DFT results

crystal	space group	method	result
cubic Fr2YAgI6	No. 225	r²SCAN+rVV10	minimum Ag–I interatomic distance 2.99 Å; minimum Y–I interatomic distance 3.00 Å; minimum Fr–I interatomic distance 4.24 Å
SrAsF5	Pbcm	r²SCAN	minimum As–F interatomic distance 1.80 Å; minimum Sr–F interatomic distance 2.49 Å